Formula	Symmetry	Case	Theory	Result
BaCl<sub>2</sub>	Pnma	-2.25% (100) biaxial strain, out-of-plane dimension fixed	rSCAN	calculated band gap 5.4 eV
SnGeSSe	Pmc2<sub>1</sub>	-	rev-vdW-DF2	maximum distance from Sn to its first-shell neighbors 2.854 Å